DFT results

| formula | symmetry | functional | net spin moment [μB per atom] |
|---|---|---|---|
| LiLuSn | P6_3mc, #186 | r2SCAN | 0.00 |